Calculated properties

Cu1 Na1 S1 (P4/nmm) by PET-OMAD-S (machine-learned potential) => formation energy per atom -0.7 eV/atom
Bi2 Cd4 O1 (I4/mmm) by vdW-DF3-opt1 => average volume per atom 24 Å³/atom
Nb1 Ru7 (Fmm2) by DFT-LDA => DOS within ~0.2 eV of EF 0.874 states/eV per atom
CaHfO3 (Cmcm) by DFT-LDA => average volume per atom 12 Å³/atom
Mg2Pb4S5Se (Pmm2) by r²SCAN+SOC => average volume per atom 24 Å³/atom
TiTaNbIr (F-43m) by GGA-PBEsol => average volume per atom 16 Å³/atom
SrGaPO (P3m1) by evGW@r²SCAN => calculated bandgap energy 3.2 eV
MoO2Cl2 (Pmc21) by SCAN+rVV10 => average volume per atom 24 Å³/atom